Simulation summary

[optB86b-vdW] WSSe/WSSe bilayer whose lower layer has its S side up and upper layer its S side down (Se-W-S then S-W-Se from the bottom), stacked midway between AbA BcB and AbA CaC, biaxial strain ε = -2%, site order: bottom to top, uppercase = anion (remark: not checked against measurements; sensitive to the choice of valence shells): relative stacking energy (AbA BcB set to zero) = 14.78 meV per unit cell, perpendicular distance between facing atomic planes of neighbouring layers = 3.166 Å
[r2SCAN+rVV10//rev-vdW-DF2] Cu(P(CH3)3)Cp adsorbed on Al-terminated θ-CuAl2(001) precovered with 15.9 Al per nm², 1.83 nm² surface supercell (remark: the same calculation in rev-vdW-DF2 missed its lab check on clean surfaces): formation energy (against Cu(P(CH3)3)Cp(g)) = -2.08 eV, ΔE_ads relative to the clean surface (positive = weaker adsorption) = -0.30 eV
[rev-vdW-DF2] CHCCCHO(a) → CHCCCH(a) + O(a) on the Ir(100) facet: C-O bond length in the transition state (breaking bond) = 1.93 Å, rigid-slab imaginary frequency at the first-order saddle point, given as a positive number = 446 cm^-1, Bader charge on the adsorbate in the transition state (net) = -1.08 e, ZPE difference between transition state and initial state = -0.07 eV
[optB86b-vdW on r2SCAN geometries] Ni₂Al₃ [P3̄m1], vacancy-assisted germanium migration, from substitutional Ge on the Ni sublattice plus an Ni vacancy, the most stable pair having Ge on an Al site (remark: the same calculation in r2SCAN missed its lab check; an upper bound): extrinsic diffusion activation energy (fixed vacancy concentration) = 2.41 eV
[r2SCAN+rVV10//rev-vdW-DF2] reaction Al(C2H5)(dmap)* → Al(dmap)* + C2H5* on Al-terminated NiAl(100), dmap: 1-dimethylamino-2-propoxide (remark: this method puts whole depositions too far uphill): ΔE of reaction with adsorbates at infinite separation = -0.29 eV
[rev-vdW-DF2//r2SCAN+rVV10] bare SrO-terminated tetragonal SrTiO₃(001) after adsorption of 2.5 HBr per nm², surface unit cell of 1.21 nm²: E_vac(modified) − E_vac(unmodified), each relative to the potential deep in the slab = 2.93 eV
[r2SCAN-D4//ωB97X-D3(BJ)] gas-phase SiH₃N(CH₃)₂···TiCl₄ adduct formed prior to ligand exchange to SiH₂ClN(CH₃)₂ and TiHCl₃, multiplicity: singlet (remark: not checked against measurements): ΔH(298 K) relative to separated reactants = -38.1 kJ mol⁻¹
[DFT (r2SCAN)] Pt at the Rh(111)/α-Al₂O₃(0001) coincidence interface with Al-terminated α-Al₂O₃, on the highest-compression Rh site, 1 solute per 0.75 nm², 3:1 surface-cell ratio, 30° in-plane rotation, Al₂O₃ under -2.2% and -2.2% strain (remark: not checked against measurements; an idealized interface, with no sites tried inside the Al2O3; the cell's two interfaces act on each other across the thin layer; the host has moments that may be an artifact): energy of the segregated solute minus that of the solute on a substitutional site in bulk Rh = 0.02 eV